Calculated properties

With r2SCAN meta-GGA, we obtain for β-silver aluminium oxide a theoretical density of 5.44 g/cm³, a signed distance to the hull of all other phases (positive above) of 83 meV/atom and an energy of cohesion of 5.13 eV atom⁻¹.

With HSE06 hybrid DFT, we obtain for RhSn12Ge3O31F [Fmm2] a magnetic moment per atom of 0.00 μB per atom.

With an estimate of Ce³⁺'s light (r2SCAN+U ΔSCF and a learned potential's force constants), we obtain for the lithium calcium aluminum nitride LiCaAlN2 [P-1] an estimated Stokes shift for trivalent cerium of 0.21 eV and an estimated bandwidth of each component of the Ce³⁺ emission doublet at 300 K of 198 meV.

Calculations on Nd5NSe4 (131) [C2/m] with r2SCAN meta-GGA yield a surface formation energy of 0.77 J m⁻².

Experiment gives NbGe2 (hexagonal, P6222) a formation enthalpy of -87.1 kJ/mol (298 K, derived from disproportionation temperature and thermodynamic data). With r2SCAN meta-GGA, we obtain for NbGe2 (niobium digermanide) [Fddd] a formation energy of -0.30 eV atom⁻¹.

With r2SCAN+rVV10, we obtain for the potassium tantalum tungsten antimonide KTa30W4Sb4 [P4/mmm] a formation energy of -0.07 eV atom⁻¹.

Calculations on the (011) surface of NiIrSb2 [Pnnm] (no spin) with r2SCAN+rVV10 yield a work function of 4.75 eV.

With r2SCAN meta-GGA, we obtain for the vanadium mercury boride V9Hg2B16 [P-6m2] a calculated band gap E_g of 0.00 eV.

Calculations on the (110) surface of ScNi4Si [Cmmm] (no spin) with r2SCAN meta-GGA yield a surface formation energy of 2.09 J m⁻².

With r2SCAN meta-GGA, we obtain for the calcium beryllium niobium fluoride Ca7BeNb8F48 [R3m] an atomic volume of 18.8 Å^3/atom.

With r2SCAN meta-GGA, we obtain for a (0001)-oriented surface of zirconium lead carbide Zr2Pb2C [P-3m1] a surface formation energy of 0.10 J m⁻².

Calculations on NaCaGeTeSe2 [C2/m] with HSE06 hybrid DFT yield a calculated smallest valence-to-conduction band separation at the same k-point of 2.81 eV and a calculated E_g (with SOC) of 2.64 eV.

With r2SCAN meta-GGA, we obtain for a (10-12)-oriented surface of zirconium tungsten silicide Zr2W3Si [P63/mmc] a surface formation energy of 2.67 J m⁻².

Calculations on the sodium scandium nitride NaSc6N2 [P-3m1] with r2SCAN, with faces that a learned potential relaxed and DFT didn't yield a 5 nm particle formation energy from slabs optimized with a machine learning potential rather than DFT of -0.706 eV atom⁻¹.

With r2SCAN meta-GGA, we obtain for the (101) surface of CdSc4Hf(AsO4)6 [Cm] a surface formation energy of 0.70 J m⁻².

Calculations on the strontium rhodium oxide SrRh3O6 [Cmcm] with r2SCAN meta-GGA yield an atomic volume of 13.8 Å^3/atom.